Computed values

Y2Cu2In3 in C2/m, #12 by DFT-r2SCAN -> resistivity–mean free path product along the worst axis 30.8 ×10⁻¹⁶ Ω m²
LaMgPt2Al in I-4m2, #119 by DFT-r2SCAN -> resistivity–mean free path product along the worst axis 20.4 ×10⁻¹⁶ Ω m²